## RuTi in Pm-3m, Cd on the Ti site (Cd_Ti)
PBEsol on r2SCAN geometries results
remark: not checked against measurements; may not be converged with the cell's size
dissolution energy of Cd with elemental bulk Cd and Ti as reference states: 1.95 eV

## rhombohedral lanthanum aluminate, H interstitial defect adjacent to a H interstitial defect (H_i–H_i), charge 0, Ci symmetry, local vibrational mode: the 4th highest of 5, mainly a rattling of the whole H2 molecule
r²SCAN results
fractional contribution of one of the defect's two hydrogen atoms to the kinetic energy of the mode: 0.46
fractional contribution to the mode's kinetic energy from the defect's other hydrogen atom: 0.46
angle between the c axis and the displacement of the other of the two H atoms in the defect: 51 degrees

## a-InGaZnO4 (6.9 OH/nm²), band of the symmetric C-H stretch of CH3 bonded to Si (the lower in wavenumber of 2 such; one mode per cell) at the reacting site after the step O-H* + O-SiMe2(NMe2)* → (O)2SiMe2* + HNMe2 (earlier: SiMe2(NMe2)2 binds at O-H and loses NMe2 as HNMe2), 1.2 nm² cell
rev-vdW-DF2 results
remark: such values missed their lab check in r2SCAN+rVV10; one small patch, and a learned potential made the glass; the product may have lower forms
harmonic frequency: 2901 cm-1

## silver in Fm-3m, Bi on a lattice site (Bi_Ag)
r²SCAN results
remark: not checked against measurements
solution energy of Bi relative to bulk Bi: 0.54 eV

## MgZnO2 (Pmc2₁) containing 6.6×10²⁰ cm⁻³ In dopants on Zn sites (In occupancy of 3.12% of the Zn sites), ordered alloy, periodic array of neutral dopants, at the undoped r2SCAN lattice, no spin-orbit coupling
TASK on r2SCAN geometries results
remark: not checked against measurements
energy of the lowest VBM-derived level in the doped crystal relative to the undoped VBM: -0.060 eV
spectral weight of the lowest VBM-derived level: 33 %
ΔE on doping of the 2nd-lowest split VBM level: 0.009 eV
share of the valence-band-edge spectral weight in the second-lowest split level: 62 %

## YAG (YAG) in Ia-3d, Fe interstitial defect (Fe_i)
r2SCAN with HSE06 band edges results
remark: a lower state may be missing; an unsure finite-size correction
0–0 transition energy for electron capture starting from charge state +3: 4.09 eV
reorganization energy for electron capture by the q = +3 defect: 1.11 eV
average phonon energy for electron capture in charge state +3: 74 meV
Huang–Rhys factor (lower bound) for electron capture in the +3 charge state: 15.0
classical electron capture barrier ΔE_b (initial charge +3): 2.00 eV
spectral width of the emission at room temperature (e⁻ capture, initial q = +3): 0.71 eV

## a Ge dangling bond (backed by three O) with added O near the interface of GeO2 on Ge(001), 3.6 Å into the amorphous GeO2 from interface 2
r²SCAN results
remark: one site in one model; a lower structure may be missing; the passivant also bonds to other atoms; its rebonding leaves an atom further out short of a bond; the same calculation in HSE06 missed its lab check
E(+1/0) − E_V, with E_V of Ge: 0.04 eV
E(0/-1) − E_V, with E_V of Ge: 0.22 eV

## amorphous In-Ga-Zn oxide (In:Ga:Zn = 2:1:3), O atom (neighbours Ga at 1.87 Å (which has 4 O), Zn at 2.00 Å (4 O), Zn at 2.01 Å (4 O), In at 2.23 Å (3 O); 3.14 Å from the defect) at an O vacancy holding one H (charge -1; as H on metal; the missing O was bonded to 2 In and 2 Zn; nearest metals Zn at 1.8 Å, Zn at 1.9 Å, In at 2.4 Å, In at 3.1 Å and Zn at 3.5 Å)
LAK ΔSCF on r2SCAN geometries results
remark: not checked against measurements; a learned potential made the glass; the structure isn't a minimum in HSE06; it may ionize in a larger cell; metals trap two of the electrons, and in HSE06 such forms are almost never as stable as charge +1; without the cell's charged background, about 0.2 eV higher per unit of positive charge
O 1s binding energy relative to the average for oxygen in the defect-free film: -0.06 eV

## HZO in Pc, Mg on the Hf site adjacent to W on the Hf site (Mg_Hf–W_Hf), an ordered alloy, in its lowest form at each charge
DD-r2SCAN results
remark: the supercell may bias an open shell's anisotropy; not checked against measurements
sensitivity of the defect formation energy to biaxial tensile strain in the (001) plane, charge state -2, electron chemical potential at the VBM: 27 meV/%
strain derivative of the defect formation energy under uniaxial tension along [100], charge state -2, Fermi level at the VBM: 56 meV/%

## planar-constrained hexagonal h-GaN with 16.7% of the cations replaced by Zn and 16.7% by Si, clamped to the wurtzite phase's (0001) plane at 0% biaxial strain, one quasi-random Ga32Zn8Si8N48 cell
r2SCAN+rVV10 results
remark: not checked against measurements
lattice constant a: 3.148 Å
lattice parameter c: 5.059 Å

## ferroelectric orthorhombic hafnium oxide, N on the O site adjacent to N on the O site (N_O–N_O), charge +1, spin 1/2, on the O site with 3 Hf at a mean 2.10 Å and the O site with 3 Hf at a mean 2.10 Å, about C1 symmetry, nucleus: Hf with 6 O at 2.10 to 2.31 Å and 1 N at 2.17 Å, 3.04 Å from the atom with the most spin
r2SCAN on HSE06 geometries results
remark: the electron may be partly the host's own; the isotropic part lacks core polarization
¹⁷⁷Hf isotropic hyperfine parameter a_iso: 83.4 MHz
¹⁷⁷Hf dipolar HFC A_dip (A∥ = A_iso + 2A_dip): 6.68 MHz

## aqueous cleavage of the Si-O bond of Si(OH)3-OAs(OH)2 (a cluster model of arsenic-doped oxide) by HF with HCl, 3 further explicit waters, etchant at 1 mol/L, its parts already together, associative path
ωB97M-V/SMD//B3LYP-D4 results
remark: this method missed its lab check
Gibbs energy ΔG of the post-reactive complex relative to the reactants at infinite separation (25 °C): -12.6 kJ/mol

## the reaction SiH2I2* → SiH2I* + I* on Si-terminated Mo3Si(110) precovered with 7.4 Br per nm², 1.35 nm² cell
harmonic transition-state theory on r2SCAN+rVV10//rev-vdW-DF2 results
remark: the same calculation in rev-vdW-DF2 missed its lab check on clean surfaces' barriers; the layer rearranges into a higher form than its reference, and a lower one may exist
lg(k_fwd/s⁻¹) at 200 °C: -7.0
lg(k_fwd/s⁻¹) at 300 °C: -3.6
lg(k_fwd/s⁻¹) at 400 °C: -1.3
log10 of the reverse rate coefficient in s⁻¹ per surface site at 300 °C, for unit coverages of the reacting species: 5.6

## gaseous Hf(C15H39N4Si3)(NHtBu) (C15H39N4Si3 has SMILES C[Si](C)(C)[N-]CCN(CC[N-][Si](C)(C)C)CC[N-][Si](C)(C)C), from the crystal with space group Cc, 2 formula units per primitive cell, hypothetical packing copied from the Zr analogue, an ordered model of a disordered crystal
rev-vdW-DF2 results
dipole moment magnitude: 2.20 D
lowest harmonic frequency: 16 cm-1
d_avg(Hf–N): 2.172 Å

## a layer of atomic O on the Mo/Si-terminated tetragonal MoSi2(110) surface, 9.3 O atoms/nm²
rev-vdW-DF2 results
remark: this method missed its lab check on pure metals
mean adsorption energy per O atom, O taken from gaseous H2O minus H2, negative if exothermic: -0.83 eV

## layered hexagonal (held flat) AlN with Mg on 25% of the cation sites and Hf on 25% of the cation sites, with the dopants confined to every second basal plane, stress-free, Al24Mg12Hf12N48 cell
r2SCAN+rVV10 results
mean q_B(Mg): 1.71 e
mean q_B(Al): 2.49 e
mean q_B(Hf): 2.37 e
mean q_B(N): -2.26 e

## diamond-cubic Ge in Fd-3m, C on Ge's site next to Ga on Ge's site, in its lowest form at each charge
r²SCAN results
lowest principal value of the elastic dipole tensor for q = -1, E_F = E_VBM (positive = expansive): -12.2 eV
P_2 (principal elastic dipole components ordered P_1 ≤ P_2 ≤ P_3, positive = expansive), q = -1, E_F = E_VBM: -12.2 eV
P_1 in the -1 charge state for E_F = E_v (elastic dipole principal values ordered P_1 ≥ P_2 ≥ P_3, positive for dilatation of the crystal): -11.9 eV

## Ru in the symmetric tilt Σ3(112)/[1-10] GB of fcc Ir, substituting on the most compressed Ir site, one solute atom per 0.72 nm²
r²SCAN results
remark: this method missed its lab check
E_seg relative to a substitutional site in bulk Ir (negative if bound): 0.02 eV

## amorphous MgAl2O4, one H2 molecule, at one cell's bottleneck, in a ring of 2 Al, 2 Mg and 4 O atoms, centred 1.86 Å from the nearest atom of the undisturbed glass, closest contact H to O 1.84 Å
rev-vdW-DF2 on r2SCAN+rVV10 geometries results
remark: not checked against measurements; a learned potential made the glass
E_TS − E_gas for permeation (TS: highest point of the easiest path through the glass, gas: free-gas reference state): 1.52 eV
bottleneck energy of the easiest diffusion path through the glass, relative to the most stable site: 1.55 eV

## diamond cubic Si in Fd-3m, Al on Si's site next to B on Si's site, net spin 1 μB at charge -1 and 0 μB at charge -2
HISS results
remark: the pair isn't bound at some charges; such barriers missed their lab check, and real ones can be far lower
E_b,n (classical, CC diagram, q = -1 before capture): 0.23 eV
Marcus-theory energy barrier to electron capture, initial charge -1: 0.34 eV
activation barrier for capture of a hole at charge -2, Marcus model: 0.20 eV

## amorphous In-Zn oxide (In:Zn = 2:1), O atom (bonded to 2 In and 2 Zn; 3.57 Å from the defect) at interstitial H (charge +1; as a hydroxyl; nearest metals In at 2.5 Å, In at 2.6 Å, Zn at 2.7 Å, In at 2.8 Å and Zn at 2.9 Å)
r²SCAN results
remark: such values missed their lab check; a learned potential made the glass
electric quadrupole coupling constant C_Q of the O-17 nucleus: -1.53 MHz
quadrupolar asymmetry parameter η_Q: 0.73

## rocksalt magnesium oxide, Ge on the Mg site (Ge_Mg), net spin 1 μB at charge +1 and 0 μB at charge 0
r²SCAN results
remark: one charge is never the lowest (negative U); such values missed their lab check
reorganization energy in charge state +1, from the optimized geometry of charge state 0: 1.43 eV
Huang–Rhys factor S for relaxation in charge state +1 from the geometry of charge state 0: 20
1D effective phonon energy ħΩ, charge +1, +1/0 CCD: 68 meV
reorganization energy in charge state 0, from the optimized geometry of charge state +1: 1.56 eV
Huang–Rhys factor S for relaxation in charge state 0 from the geometry of charge state +1: 20
1D effective phonon energy ħΩ, charge 0, +1/0 CCD: 73 meV

## amorphous phase of In-Ga-Zn-O with 3:2:1 cation stoichiometry, In atom (bonded to 6 O; 3.98 Å from the defect) at an O vacancy holding one H (charge +1; as H on metal; the missing O was bonded to 1 In, 1 Ga and 2 Zn; nearest metals Ga at 1.9 Å, Zn at 2.3 Å, In at 2.5 Å, Zn at 2.6 Å and Ga at 3.2 Å)
r²SCAN results
remark: such values missed their lab check, which had only other elements; a learned potential made the glass; includes a lasting rearrangement of the glass; the sign means little, as η is near 1
¹¹⁵In quadrupolar coupling constant C_Q: 169 MHz
quadrupolar asymmetry parameter η_Q: 0.90

## O vacancy in the interfacial region of orthorhombic HfO2(100) on amorphous SiO2, 3.0 Å into the orthorhombic HfO2 from interface 1, total charge 0, reaction: among the atoms of the O vacancy + H2, a step that breaks Hf-H and forms Hf-H and Hf-H
r²SCAN results
remark: one path at one site in one model; a more direct path may be much lower; a doubtful saddle; no saddle lies above both ends; not checked against measurements
barrier height for the reverse reaction: 0.58 eV

## β-Si3N4(0001) with 6.0 NH2 and 6.0 NH per nm², then modified (NH2 replaced by Br: 0.7 per nm²), recoil ejection of Br from the surface, kick along the outward normal to the Br atom, which has 1 Br-Si bond to the surface and lies 0.28 Å below the highest atom, 1.50 nm² cell at 0 K
r2SCAN molecular dynamics results
remark: not checked against measurements; it probably comes clear as an ion, and the cost of making it neutral is counted
estimated outward translational energy of the desorbed Br atom after a recoil of 6.064 eV: 0.25 eV

## single Bi adatom on the Pd(100) surface
GGA-PBEsol results
ΔE_ex (exchange with a surface atom): 0.793 eV

## Al,Cl-codoped polar orthorhombic ZrO2 (Pca2₁) with Al on 3.12% of cation sites and Cl on 1.56% of anion sites, stress-free, one quasi-random Zr31AlO63Cl cell
GGA-PBEsol results
remark: not checked against measurements
mean optical dielectric constant: 5.47

## amorphous phase of In-Ga-Zn-O with 1:3:2 cation stoichiometry, O atom (bonded to 2 Ga and 2 Zn; 3.09 Å from the defect) at interstitial H (charge -1; as H on metal; nearest metals Zn at 1.7 Å, Zn at 1.7 Å, Ga at 2.6 Å, Ga at 3.0 Å and Zn at 3.6 Å)
r²SCAN results
remark: such values missed their lab check; a learned potential made the glass; usually not the lowest form at this charge; the sign means little, as η is near 1
electric quadrupole coupling constant C_Q of the O-17 nucleus: -3.25 MHz
quadrupolar asymmetry parameter η_Q: 0.91

## amorphous indium gallium oxide with an atomic In:Ga ratio of 1:2, O atom (bonded to 1 In and 2 Ga; 3.48 Å from the defect) at an O vacancy (charge +2; the missing O was bonded to 2 In and 1 Ga; nearest metals In at 1.6 Å, Ga at 2.6 Å, In at 2.6 Å, Ga at 3.1 Å and Ga at 3.6 Å)
r²SCAN results
remark: such values missed their lab check; a learned potential made the glass; includes a lasting rearrangement of the glass
electric quadrupole coupling constant C_Q of the O-17 nucleus: 5.30 MHz
quadrupolar asymmetry parameter η_Q: 0.23

## decomposition of chemisorbed or physisorbed AlH2F to surface-bound AlHF and H on Al/Ru-terminated RuAl(110)
rev-vdW-DF2 results
remark: this method missed its lab check; the top lies below the separated reactants or products
intrinsic activation energy of the surface step, from the adsorbed reactant: 0.03 eV
saddle-point energy with respect to the gaseous reactant: -3.74 eV

## rutile titanium dioxide, Mg on the Ti site (Mg_Ti), net spin 0 μB at charge 0 and 1 μB at charge -1, in a metastable form at charge -1
HISS results
remark: the same atoms are lower as another defect; one charge is never the lowest (negative U); depends on the cell's size; such values missed their lab check
reorganization energy in charge state 0, from the optimized geometry of charge state -1: 1.12 eV
Huang–Rhys factor S for relaxation in charge state 0 from the geometry of charge state -1: 17
1D effective phonon energy ħΩ, charge 0, 0/-1 CCD: 62 meV
reorganization energy in charge state -1, from the optimized geometry of charge state 0: 1.09 eV
Huang–Rhys factor S for relaxation in charge state -1 from the geometry of charge state 0: 17
1D effective phonon energy ħΩ, charge -1, 0/-1 CCD: 58 meV

## elementary step Pt(CH2CCH2)* + * → Pt* + CH2CCH2* on Pt(111)
rev-vdW-DF2 results
remark: the saddle has no imaginary mode on a rigid slab
Pt–C distance in the transition state, breaking bond: 2.77 Å
net Bader charge of the adsorbate at the transition state: -0.04 e
ZPE correction to the forward barrier: -0.01 eV